{"compound": "L12 CrPd3", "method": "PET-OMat-S (machine-learned potential)", "heat of formation [eV/atom]": -0.09}
{"compound": "6H-carborundum", "space_group": "P63mc", "system": "started as P63mc (form 1)", "method": "r²SCAN", "heat of formation [eV/atom]": -0.36, "experiment": "formation enthalpy = -63.5 kJ/mol (6H)"}
{"compound": "Lu4Pd5In", "space_group": "P4/mmm", "method": "r²SCAN", "heat of formation [eV/atom]": -0.89}
{"compound": "yttrium scandium gallium oxide (Y5ScGa2O2)", "space_group": "Amm2", "method": "LDA", "remark": "doubtful: it includes the strain energy of another functional's geometry", "heat of formation [eV/atom]": -1.66}
{"compound": "dry ice (carbon dioxide)", "method": "HSE06", "remark": "doubtful: it includes the strain energy of another functional's geometry", "heat of formation [eV/atom]": -1.30}
{"compound": "CrRu2Rh6", "space_group": "C2/m", "method": "HSE06", "heat of formation [eV/atom]": 0.11}
{"compound": "scandium copper hafnium selenide (ScCuHfSe4)", "space_group": "Imma", "method": "r²SCAN", "heat of formation [eV/atom]": -1.43}
{"compound": "SrPdAgAsSb", "space_group": "P4/nmm", "method": "PBEsol", "heat of formation [eV/atom]": -0.59}
{"compound": "molybdenum chromium niobium nitride (Mo2CrNbN4)", "space_group": "P-3m1", "method": "BLYP", "heat of formation [eV/atom]": -0.71}
{"compound": "Ta-Pd-Pt compound Ta4Pd3Pt", "space_group": "Fmm2", "method": "r²SCAN", "heat of formation [eV/atom]": -0.34}
{"compound": "scandium bismuth oxide (ScBiO3)", "space_group": "P-1", "method": "SevenNet-l3i5 (machine-learned potential)", "heat of formation [eV/atom]": -2.26}
{"compound": "Zr2OsSi2", "space_group": "C2/m", "method": "PBEsol", "heat of formation [eV/atom]": -0.90}
{"compound": "Ag4SiGeS6", "space_group": "P1", "method": "PBEsol", "heat of formation [eV/atom]": -0.30}
{"compound": "ZrTiPt2Si2", "space_group": "P-4m2", "method": "HSE06", "heat of formation [eV/atom]": -1.15}
{"compound": "Ta-Au compound Ta3Au5", "space_group": "P4/mmm", "method": "rSCAN", "remark": "doubtful: it includes the strain energy of another functional's geometry", "heat of formation [eV/atom]": 0.04}
{"compound": "V-Mn-Fe compound V5MnFe4", "space_group": "P4/mmm", "method": "SevenNet-l3i5 (machine-learned potential)", "heat of formation [eV/atom]": -0.21}
{"compound": "PtSeBr", "space_group": "C2/m", "method": "r2SCAN+rVV10", "heat of formation [eV/atom]": -0.43}
{"compound": "K2FeSe2", "space_group": "Ibam", "method": "HSE06", "heat of formation [eV/atom]": -1.07}
{"compound": "SrY2S3", "space_group": "P-3m1", "system": "started as P-3m1 (form 1)", "method": "r2SCAN-L", "heat of formation [eV/atom]": -2.23}
{"compound": "Hf2SnS5Te", "space_group": "P3m1", "method": "HSE06+D3(BJ)", "remark": "doubtful: it includes the strain energy of another functional's geometry", "heat of formation [eV/atom]": -1.28}
{"compound": "scandium bismuth telluride (Sc3BiTe2)", "space_group": "Immm", "method": "rSCAN", "remark": "doubtful: it includes the strain energy of another functional's geometry", "heat of formation [eV/atom]": -1.13}
{"compound": "BaLiBiTe3", "space_group": "P21/m", "method": "r²SCAN", "heat of formation [eV/atom]": -1.10}
{"compound": "titanium nickel germanide (TiNi3Ge2)", "space_group": "P63/mmc", "method": "r²SCAN", "heat of formation [eV/atom]": -0.44}
{"compound": "LaYAsSb", "space_group": "R3m", "method": "MACE-MPA-0 (machine-learned potential)", "heat of formation [eV/atom]": -1.37}
{"compound": "Ni-Ag-Cu-In compound Ni2AgCu2In", "space_group": "P3m1", "method": "RPA@r2SCAN", "remark": "doubtful: it includes the strain energy of another functional's geometry", "heat of formation [eV/atom]": 0.04}
{"compound": "Mn-Pt-Co-Al compound MnPtCoAl", "space_group": "F-43m", "method": "OFR2", "heat of formation [eV/atom]": -0.60}
{"compound": "manganese ruthenium selenide (MnRuSe2)", "space_group": "P-4m2", "method": "rev-vdW-DF2", "heat of formation [eV/atom]": -0.22}
{"compound": "Ba5Se2S2Te", "space_group": "Immm", "method": "PET-OMat-S (machine-learned potential)", "heat of formation [eV/atom]": -1.98}
{"compound": "lithium iridium lead oxide (LiIrPb2O6)", "space_group": "R3", "method": "PBEsol", "heat of formation [eV/atom]": -1.15}
{"compound": "Pd-Cu-Sn compound Pd2CuSn", "space_group": "P4/mmm", "method": "HSE06", "heat of formation [eV/atom]": -0.53}
{"compound": "Ba-Pd-Mn-Ga compound BaPdMnGa", "space_group": "R3m", "method": "SevenNet-0 (machine-learned potential)", "heat of formation [eV/atom]": -0.30}
{"compound": "Ba2SrIn3Si3H3", "space_group": "R3", "method": "LDA", "remark": "doubtful: it includes the strain energy of another functional's geometry", "heat of formation [eV/atom]": -0.42}